Simulation summary

encounter complex Al(N(CH$_3$)$_2$)3·H preceding the gas-phase abstraction that forms Al(CH$_3$NCH$_2$)(N(CH$_3$)$_2$)2 + H$_2$, doublet spin state by ωB97M-V//ωB97X-D3(BJ) (remark: not checked against measurements) → enthalpy at 298 K relative to the separated reactants -90.2 kJ/mol
hydroxylated (0001) surface of hexagonal La$_2$O$_3$ with 10.0 OH groups per nm², Ta atom (in C6H18N3Ta; bonded to 3 N, and to 3 O of the surface) of the adsorbed product of the step O-H* + O-Ta(NMe2)4* → (O)2Ta(NMe2)3* + HNMe2 (earlier: Ta(NMe2)5 binds at O-H and loses NMe2 as HNMe2), adsorbate coverage of 0.83 per nm² by r2SCAN ΔSCF on r2SCAN+rVV10 geometries (remark: its lab check passed, but had no case like this; one of several forms of this termination; the surface is metastable, as it has a lower form; its calibration, in a metal, may not carry over; the product may have lower forms; a little less sure, as it converged slowly; less sure for a transition metal in a compound) → core-level Ta 4f7/2 binding energy (from the vacuum level of the adsorbate-free surface, calibrated to one measured line) 28.16 eV